Simulation summary

Task: estimate the r²SCAN result for molecular O2 at an interstitial site in a-Ga-Zn-O (Ga:Zn atomic ratio 2:1) (at a void-edge site hosting molecular O2 (S = 1) at q = 0, neither O coordinated to a metal) (remark: a learned potential made the glass; not checked against measurements, and a related check on crystals missed; one site in one model).
Answer: (2-/0) level's depth below the conduction band minimum 0.38 eV and (-/0) level's depth below the conduction band minimum 0.23 eV

Q: What does HSE give for interstitial O in amorphous Ga2O3 (at a site where it rests at charge 0 as a peroxide ion, with O bonded to Ga at 1.97 Å, Ga at 1.98 Å, and O bonded to Ga at 1.94 Å, Ga at 1.95 Å) (remark: a learned potential made the glass; not checked against measurements, and a related check on crystals missed; a single hole may be bound too weakly; one site in one model; includes a lasting rearrangement of the glass)?
A: The (2-/-) level's depth below the conduction band minimum is 2.03 eV and the (2-/-) level relative to the valence band maximum is 1.54 eV.

Task: estimate the HISS result for H interstitial in amorphous In-Ti-O (In:Ti = 5:1) (number of atoms: 155, sample index: 1) (remark: a learned potential made the glass; not checked against measurements).
Answer: energy below the CB edge at which the formation energies of the most stable +1 site and the most stable -1 site cross (hydride only for charge -1) -0.64 eV and (+1/-1) charge transition level below the conduction band minimum, between the most stable site of each charge state -0.30 eV

Task: estimate the HSE result for molecular O2 at an interstitial site in a-In-Ga-O (In:Ga atomic ratio 2:1) (at a site beside a void where it rests at charge 0 as a triplet O2 molecule, with O bonded to In at 2.33 Å, In at 2.52 Å, and O bonded to In at 2.64 Å, In at 2.65 Å) (remark: a learned potential made the glass; not checked against measurements, and a related check on crystals missed; one site in one model).
Answer: (2-/-) level's depth below the conduction band minimum 0.81 eV

Q: What does HISS give for interstitial H in amorphous In-Mg oxide (In:Mg = 5:1) (mean over sites) (remark: a learned potential made the glass; not checked against measurements; some of its traps are shallow in r2SCAN, and may ionise in a larger cell)?
A: The (-/+) level's depth below the conduction band minimum is -0.77 eV and the EC − ε(+1/-1) after any downhill hop in each charge state is -0.76 eV.

Task: estimate the HSE result for a-In2O3:O_i (site where the 0 charge state forms a peroxide anion, one O coordinated to three In at 2.17, 2.46 and 2.46 Å, the other to two In at 2.12 and 2.22 Å) (remark: a learned potential made the glass; not checked against measurements, and a related check on crystals missed; the RPA puts such levels lower in energy; one site in one model; may include the glass's own relaxation; includes a lasting rearrangement of the glass).
Answer: (2-/0) level's depth below the conduction band minimum 0.71 eV

Task: estimate the HSE result for F on O's site in amorphous Ga-Zn oxide (Ga:Zn = 1:1) (at an O site originally bonded to Ga at 1.92 Å, Ga at 1.96 Å, Zn at 2.00 Å, Zn at 2.21 Å) (remark: a learned potential made the glass; not checked against measurements; one site in one model).
Answer: (-/+) level's depth below the conduction band minimum -0.30 eV

Task: estimate the HSE result for nitrogen incorporated in place of oxygen in an amorphous In-Zn-O network (In-to-Zn ratio of 1 to 2) (O site coordinated by two Zn (2.00, 2.09 Å) and two In (2.08, 2.09 Å) in the pristine host) (remark: a learned potential made the glass; not checked against measurements, and a related check on crystals missed; the RPA puts such levels lower in energy; one site in one model; may include the glass's own relaxation; a lower form of another sort isn't counted).
Answer: (-/+) level's depth below the conduction band minimum 0.14 eV

Q: What does HISS give for O interstitial in amorphous In-Zn-O (In:Zn = 1:3) (site where the 0 charge state forms a peroxide anion, one O coordinated to three Zn at 1.98, 2.04 and 2.42 Å, the other to two Zn at 1.98 and 2.04 Å) (remark: a learned potential made the glass; not checked against measurements, and a related check on crystals missed; one site in one model; includes a lasting rearrangement of the glass)?
A: The (2-/0) level's depth below the conduction band minimum is 0.87 eV.

Task: estimate the HISS result for H interstitial in amorphous In-Sb-O (In:Sb = 5:1) (averaged over sites) (remark: a learned potential made the glass; not checked against measurements).
Answer: position of the (+1/-1) defect level below the bottom of the conduction band (hydride centres only in the -1 state) -1.09 eV

Task: estimate the r²SCAN result for hydrogen interstitial (H_i) in a-In-W-Zn-O with In:W:Zn = 3:1:2 (number of atoms: 155, sample index: 5) (remark: a learned potential made the glass; not checked against measurements; the RPA puts such levels lower in energy).
Answer: energy below the CB edge at which the formation energies of the most stable +1 site and the most stable -1 site cross (hydride only for charge -1) -0.47 eV and (+1/-1) charge transition level below the conduction band minimum, between the most stable site of each charge state 0.16 eV

Task: estimate the HSE result for an O vacancy in amorphous In-Zn oxide (In:Zn = 5:1) (mean over 8 sites with 3 In around the O site) (remark: a learned potential made the glass; not checked against measurements; the RPA puts such levels lower in energy; some of its traps are shallow in r2SCAN, and may ionise in a larger cell; leaves out sites that trap nothing; at some sites another trap is over 1 eV lower).
Answer: (0/2+) level's depth below the conduction band minimum -0.56 eV and EC − ε(+2/0) after any downhill hop in each charge state -0.74 eV

Q: What does DD-PBE0 give for an O vacancy in amorphous InGaZnO4 (mean over sites) (remark: a learned potential made the glass; not checked against measurements; some of its traps are shallow in r2SCAN, and may ionise in a larger cell)?
A: The (0/2+) level's depth below the conduction band minimum is 0.24 eV and the EC − ε(+2/0) after any downhill hop in each charge state is 0.13 eV.

Task: estimate the HSE result for C on Te's site in trigonal Te [P3121] (remark: an unsure finite-size correction; a charge may not be stable; spin-orbit coupling matters here, and is left out; this method missed its lab check).
Answer: (-/0) level's depth below the conduction band minimum 0.37 eV and (2-/-) level's depth below the conduction band minimum 0.25 eV

Task: estimate the r²SCAN+rVV10 result for the Zr adatom defect in free-standing monolayer h-BN (remark: the electrons may not be bound; the conduction band edge is a weakly bound state; such values missed their lab check).
Answer: (-/0) level's depth below the conduction band minimum 0.21 eV

Q: What does HISS give for an O vacancy occupied by a single H atom in amorphous Al-Sn-Zn-O (Al:Sn:Zn = 1:2:4) (averaged over sites) (remark: a learned potential made the glass; not checked against measurements; some of its traps are shallow in r2SCAN, and may ionise in a larger cell; at some sites another trap is over 1 eV lower)?
A: The (-/+) level's depth below the conduction band minimum is -0.12 eV and the EC − ε(+1/-1) after any downhill hop in each charge state is -0.13 eV.

Task: estimate the HISS result for an O vacancy with one H inside, in amorphous InHfO (cation ratio In:Hf = 5:1) (averaged over sites) (remark: a learned potential made the glass; not checked against measurements; leaves out sites that trap nothing, so probably too deep for the whole film; some of its traps are shallow in r2SCAN, and may ionise in a larger cell).
Answer: (-/+) level's depth below the conduction band minimum -0.35 eV and EC − ε(+1/-1) after any downhill hop in each charge state -0.44 eV

Task: estimate the HSE06 (relaxed in HSE06) result for an interstitial O2 molecule in amorphous In-Ga-Zn oxide (In:Ga:Zn = 1:4:1) (at a site beside a void where it rests at charge 0 as a triplet O2 molecule, with O bonded to no metal, and O bonded to In at 2.50 Å) (remark: a learned potential made the glass; not checked against measurements, and a related check on crystals missed; one site in one model).
Answer: (2-/0) level's depth below the conduction band minimum 0.95 eV, (-/0) level's depth below the conduction band minimum 1.03 eV and (2-/-) level's depth below the conduction band minimum 0.86 eV

Task: estimate the DD-PBE0 result for oxygen interstitial (O_i) in a-In-Ga-Zn-O with In:Ga:Zn = 2:1:3 (at a site where it rests at charge 0 as a peroxide ion, with O bonded to Zn at 1.98 Å, Zn at 2.06 Å, Zn at 2.07 Å, and O bonded to Zn at 1.92 Å, In at 2.20 Å) (remark: a learned potential made the glass; not checked against measurements, and a related check on crystals missed; one site in one model).
Answer: (2-/0) level's depth below the conduction band minimum 1.14 eV and (2-/0) level relative to the valence band maximum 1.88 eV

Q: What does HSE06 (relaxed in HSE06) give for molecular O2 at an interstitial site in a-Ga-Zn-O (Ga:Zn atomic ratio 5:1) (at a void-edge site hosting molecular O2 (S = 1) at q = 0, neither O coordinated to a metal) (remark: a learned potential made the glass; not checked against measurements, and a related check on crystals missed; one site in one model)?
A: The (2-/0) level's depth below the conduction band minimum is 1.06 eV, the (-/0) level's depth below the conduction band minimum is 1.23 eV and the (2-/-) level's depth below the conduction band minimum is 0.88 eV.

Q: What does HSE06 (relaxed in HSE06) give for Cl occupying the oxygen site in amorphous 1:1:2 In-Ga-Zn oxide (on the O site with neighbors Zn (1.94 Å), Zn (2.00 Å), In (2.12 Å) and Ga (2.14 Å) in the pristine host) (remark: a learned potential made the glass; not checked against measurements; one site in one model; one of its charges may have a lower form; includes a lasting rearrangement of the glass)?
A: The (-/+) level's depth below the conduction band minimum is -0.88 eV.

Task: estimate the DD-PBE0 result for hydrogen interstitial (H_i) in a-In-Hf-Zn-O with In:Hf:Zn = 3:1:2 (number of atoms: 145, sample index: 5) (remark: a learned potential made the glass; not checked against measurements).
Answer: energy below the CB edge at which the formation energies of the most stable +1 site and the most stable -1 site cross (hydride only for charge -1) -0.30 eV and (+1/-1) charge transition level below the conduction band minimum, between the most stable site of each charge state 0.13 eV